HSE run on ZnO (zinc oxide), Na on the Zn site paired with a missing O atom, minimum-energy configuration at every charge state (remark: not checked against measurements) finished: transition level above valence band (+1/-1) = 2.26 eV, pressure coefficient of the transition level's height above the valence band (+1/-1) = -52 meV/GPa, pressure coefficient of the transition level's depth below the conduction band (+1/-1) = 68 meV/GPa
HSE06 on r²SCAN+rVV10 geometries run on Li/In co-doped zinc-blende ZnO (8.33% Li and 8.33% In, as fractions of cation sites), zero stress, one Zn40Li4In4O48 special quasirandom structure (SQS) (remark: this method missed its lab check) finished: calculated band gap (counting any defect levels) = 2.1 eV
harmonic transition-state theory on RPBE//rev-vdW-DF2 run on surface reaction MoO2Cl2(ads) + BH2(ads) → MoO2Cl(ads) + BH2Cl(ads) on Mo(321) (remark: only an estimate, as no saddle converged; further bonds break past the saddle) finished: log10 of the forward rate constant in s⁻¹ (200 °C, per site at unit coverages) = -4.1, log10 of the forward rate constant in s⁻¹ (300 °C, per site at unit coverages) = -1.1, log10 of the forward rate constant in s⁻¹ (400 °C, per site at unit coverages) = 0.9, log10 of the backward rate constant in s⁻¹ (300 °C, per site at unit coverages) = 5.8
DD-RSH-CAM run on ZnInGaO4 (R3m), Re on In's site (remark: a further charge may be stable) finished: highest stable charge = 4 e, lowest stable charge = 0.00 e
HSE06 (partly with r²SCAN force constants) + T-matrix and Boltzmann transport run on B3 AlP, Cu at an interstitial site, +1 charge state, 1 × 10²⁰ defects per cm³, excluding phonon scattering by free carriers (remark: the same calculation in r2SCAN missed its lab check on dopants that give free carriers; the defect's scattering is probably a little low) finished: mean phonon-defect scattering rate from the force-constant change alone (1 THz) = 0.0067 ns⁻¹, mean phonon-defect scattering rate from the force-constant change alone (1.5 THz) = 0.049 ns⁻¹, mean phonon-defect scattering rate from the force-constant change alone (2 THz) = 0.24 ns⁻¹, mean phonon-defect scattering rate from the force-constant change alone (3 THz) = 5.0 ns⁻¹, mean phonon-defect scattering rate from the force-constant change alone (4 THz) = 26 ns⁻¹, mean phonon-defect scattering rate from the force-constant change alone (6 THz) = 47 ns⁻¹
RPBE//r²SCAN+rVV10 run on α-cristobalite SiO2(101) with 4.9 single silanols per nm², reaction O-H* + Ta(NMe2)5 → O-Ta(NMe2)4* + HNMe2 (first ligand exchange), 1.63 nm² cell (remark: not checked against measurements) finished: adsorption energy before reaction (negative if bound) = 0.43 eV, reaction energy (from the separated reactants to the separated products) = 0.01 eV, reaction energy (from the separated reactants to the separated products, at the best site found) = -0.58 eV, reaction energy (from the separated reactants to the adsorbed products, before desorption) = 0.53 eV, desorption energy of the gaseous product = -0.52 eV
r²SCAN+rVV10 run on wurtzite CoO(0001) with 5.7 bridging OH per nm² (a model of cobalt's native oxide), reaction [C4H9S]* + HfCl4 → Cl* + [C4H9S]HfCl3 at a full inhibitor layer of butanethiol (bound by BuSH + OH* → C4H9S* + H2O; 5.7 per nm²), less one molecule per cell,, 1.40 nm² cell (remark: not checked against measurements; from a constrained structure, not a true saddle; the constraint may raise the top; the products lie above the transition state) finished: transition-state energy (relative to the separated reactants) = 0.29 eV
PBE0-D3(BJ)//ωB97X-D3(BJ) run on the gas-phase dissociative ionization e⁻ + GaMe2(NHMe) → GaMe(NHMe) + CH3⁺ + 2 e⁻ (remark: not checked against measurements) finished: thermochemical threshold energy at 0 K = 13.17 eV
DLPNO-CCSD(T)/CBS//B3LYP-D4 plus ωB97M-V/SMD solvation run on the aqueous cleavage of the Si-Si bond of SiH2-SiH2 in the ring SiH2(SiH2)3 (a cluster model of amorphous silicon) by water, 3 further explicit waters, in pure water, direct path with no adduct (remark: this method missed its lab check) finished: Gibbs energy of the reactant complex relative to the separated reactants (25 °C) = 25.0 kJ/mol, Gibbs energy of the first transition state relative to the separated reactants (Si-O forms, Si-Si breaks and H transfer, 25 °C) = 103.4 kJ/mol, Gibbs energy of the intermediate relative to the separated reactants (with the bond broken and a new group on the center, 25 °C) = 71.1 kJ/mol, Gibbs energy of the second transition state relative to the separated reactants (2 H transfers, 25 °C) = 76.7 kJ/mol, Gibbs energy of the product complex relative to the separated reactants (25 °C) = -87.0 kJ/mol
DD-RSH-CAM run on β-Si3N4 (P63/m), Hf on Si's site finished: emission width at 300 K (hole capture at charge -1) = 0.76 eV
optB88-vdW//rev-vdW-DF2 run on the reaction hfac* + O* → CF3C(O)CC(CF3)O* + OH* on Ir(211), hfac: hexafluoroacetylacetonate (remark: the same calculation in rev-vdW-DF2 missed its lab check; a much lower path may exist) finished: activation barrier from the separately adsorbed reactants = 1.72 eV
detailed balance with unit sticking on rev-vdW-DF2 run on N2H4/W(110) adsorption system (remark: this method missed its lab check on binding energies) finished: log10 of the desorption rate constant in s⁻¹ (200 °C) = -1.6, log10 of the desorption rate constant in s⁻¹ (300 °C) = 1.6, log10 of the desorption rate constant in s⁻¹ (400 °C) = 3.9